Task: estimate the r2SCAN+U result for Rb3Ag2CrF9 [P-3m1].
Answer: electrons per atom (filled shells, Rb 4p) 6.0, band centre from the Fermi level (filled shells, Rb 4p) -9.68 eV, electrons per atom (filled shells, Ag 4d) 9.6, band centre from the Fermi level (filled shells, Ag 4d) -2.35 eV, electrons per atom (filled shells, Cr 3d) 3.9 and band centre from the Fermi level (filled shells, Cr 3d) -2.81 eV

Task: estimate the DFT (r2SCAN) result for CaLaAgF<sub>6</sub> [P3].
Answer: electrons per atom (filled shells, Ag 4d) 9.9, band centre from the valence band top (filled shells, Ag 4d) -0.56 eV, electrons per atom (filled shells, La 5d) 0.9, band centre from the valence band top (filled shells, La 5d) -4.05 eV, electrons per atom (filled shells, La 4f) 0.2 and band centre from the valence band top (filled shells, La 4f) -3.32 eV